{"compound": "intermetallic Co2Cu2Ni", "space_group": "P1", "method": "EAM (force field)", "energy relative to the C2/m order [meV/atom]": 0.090}
{"compound": "magnesium zinc cadmium oxide Mg2ZnCdO4", "space_group": "P-1", "method": "SCAN", "remark": "doubtful: it includes the strain energy of another functional's geometry", "energy relative to the C2/m order [meV/atom]": 3.578}